Q: What does r2SCAN give for a thin film exposing the (111) face of Au (film thickness ~9 Å) (remark: doubtful)?
A: The density of states within about 0.2 eV of the Fermi level is 0.373 states/eV per atom.

Task: estimate the r2SCAN+rVV10 result for a sheet of Hf2Sn2Se3S5 in Cm (2 layers) (remark: doubtful).
Answer: electron affinity 6.33 eV

Task: estimate the PBEsol result for GaIn3Sb2N2 in Pm.
Answer: computed band gap 0.00 eV

Q: What does PBE give for Ca4Sr in I4/m?
A: The computed band gap is 0.00 eV.